Calculated properties

Formula & Space group & Case & Method & Result & lab value \\
\hline
Ba2CaH6 & P-3 & element: H, temperature: 600, vacancies: 2 & PET-MAD, by classical dynamics & log10 of the H tracer diffusion coefficient (or its upper bound) at 600 K with 2% H vacancies, from MD with a universal interatomic potential -5.72 cm²/s; log10 partial ionic conductivity of hydrogen at 600 K with 2% of H sites unoccupied (MD with a universal ML force field, value or upper bound) -0.34 S/cm & - \\
H2N–Si–Si(O)–NH2 dimers at +1.5% strain & - & - & DFT-PBE & strain and steric energy penalty 0.73 eV per dimer; ionisation energy 3.96 eV & - \\
K$_2$BeO$_2$ & P2$_1$/c & - & evGW0 from r²SCAN & evGW0 direct band gap 6.45 eV & - \\
ZrGaP & P4/nmm & - & r²SCAN+rVV10 & V/N 17.6 Å3/atom & - \\
ZrTeI & Pmmn & - & r²SCAN+rVV10 & V/N 31.6 Å3/atom & - \\
TaO(AsO$_4$) & P4/n & - & r²SCAN+rVV10 & mass per unit volume 6.57 g/cm³; decomposition energy ΔE$_d$ (compound minus competing phases) -57 meV/atom; atomization energy per atom 5.92 eV per atom & - \\
TiTc & Pm-3m & - & DFT-PBE & mass per unit volume 8.09 g/cm³; decomposition energy ΔE$_d$ (compound minus competing phases) -191 meV/atom; atomization energy per atom 6.58 eV per atom; D(E$_F$) 0.83 per eV per atom & - \\
CsScS$_2$ & R$\bar{3}$m & - & r²SCAN+rVV10 & net spin moment 0.00 μB/atom & - \\
PbFCl-type SrBrF & - & - & vdW-DF3-opt2 & V/N 21.5 Å3/atom & - \\
PbSn(BO$_3$)$_2$ & R$\bar{3}$ & - & DFT (r2SCAN) & net spin moment 0.00 μB/atom & - \\
LaThAl$_6$ & P$\bar{6}$m2 & - & DFT (r2SCAN) & V/N 21.7 Å3/atom & - \\
NV in diamond (charge state −1, cap: 2 × Si) & - & - & ΔSCF r²SCAN & no-phonon line energy 1.578 eV & - \\
Sr(OH)2 & Pnma & - & DFT (r2SCAN) & mass per unit volume 3.47 g/cm³; decomposition energy ΔE$_d$ (compound minus competing phases) -53 meV/atom; atomization energy per atom 4.40 eV per atom & - \\
c-Zr3N4 & I-43d & - & DFT (r2SCAN) & mass per unit volume 7.03 g/cm³; decomposition energy ΔE$_d$ (compound minus competing phases) 61 meV/atom; atomization energy per atom 6.92 eV per atom & density 7.15 g/cm³ (cubic (c-Zr3N4)) \\
(100) inverse perovskite Sc$_3$InN surface & - & - & DFT-PBE & surface energy 1.36 J/m^2 & - \\
Zr3Si5 on Si, 1/3 Al in plane 2, doped to 3 × 10²⁰ cm⁻³ & - & - & LDA & separation work 2.80 J/m^2; depth of E$_F$ in the slab's own bands 0.00 eV; log10 specific contact resistivity, n-type -9.32 Ω cm²; log₁₀ of the contact resistivity for p-type doping -8.74 Ω cm² & - \\
ErNiGe$_3$ & Cmmm & - & DFT (r2SCAN) & ΔH$_f$ -0.59 eV per atom & - \\
CaSiN$_2$ & Pna2$_1$ & - & r²SCAN+U, at the ground state's structure & estimated energy gap from the Eu²⁺ 5d level to the bottom of the conduction band 0.85 eV & - \\
Ir$_3$Pt & R$\bar{3}$m & - & DFT (r2SCAN) & V/N 14.5 Å3/atom & - \\
(11$\bar{2}$1) TlCl$_3$ surface & P$\bar{6}$2c & - & r²SCAN+rVV10 & surface energy 0.25 J/m^2 & - \\
Rb$_2$GeTeO$_6$ & P$\bar{3}$1c & - & DFT (r2SCAN) & net spin moment 0.00 μB/atom & - \\
YbGaSiH & P3m1 & - & DFT (r2SCAN) & mass per unit volume 7.08 g/cm³; decomposition energy ΔE$_d$ (compound minus competing phases) 41 meV/atom; atomization energy per atom 3.46 eV per atom; D(E$_F$) 0.11 per eV per atom & - \\
HfMoTc2 & Fm-3m & - & r²SCAN+rVV10 & net spin moment 0.00 μB/atom & - \\
ZnBeO$_2$ & I$\bar{4}$2d & - & DFT (r2SCAN) & net spin moment 0.00 μB/atom & - \\
LaYRu4 & P-3m1 & - & DFT-PBE & mass per unit volume 9.47 g/cm³; decomposition energy ΔE$_d$ (compound minus competing phases) 12 meV/atom; atomization energy per atom 6.11 eV per atom; D(E$_F$) 1.15 per eV per atom & - \\
RuIrSi & Pnma & - & DFT (r2SCAN) & calculated band gap 0.00 eV & - \\
LiCuO$_2$ & C2/m & - & DFT (r2SCAN) & r2SCAN electronic dielectric constant 6.63 & - \\
(100) ThAl$_2$Si$_2$ surface & P4/mmm & - & PET-MAD & MLIP energy of adjacent coadsorbed H$_2$ fragments (MLIP-relaxed structures) -0.84 eV & - \\
Pr$_2$ThCo$_4$I & P$\bar{6}$m2 & - & DFT-PBEsol & ΔH$_f$ -0.43 eV per atom & - \\
Ca2BeH6 & Fm-3m & - & DFT (r2SCAN) & calculated E$_g$ (direct) 1.71 eV & - \\
LiBiO2 & P4/nmm & - & HSE06+D3 & calculated band gap 1.63 eV & - \\
LiSi5BO12 & P2 & - & DD-r²SCANH & calculated band gap 9.51 eV & - \\